First-principles data

At the GGA-PBEsol level, As substituting for Zn in ZnN6 (space group C2) (1 in 4) shows a net spin magnetization integrated over the cell of 1 Bohr magnetons and a max. atomic spin moment ms of 0.234 Bohr magnetons.

According to r2SCAN+D3(BJ), a neutral vacant N site (Vac_N) (next to 1 Ga and 3 In) in InGaAlN3 (space group P6_3mc) (48-atom supercell) (remark: doubtful) has a net spin magnetization integrated over the cell of 0.375 Bohr magnetons and a max. atomic spin moment ms of 0.020 Bohr magnetons.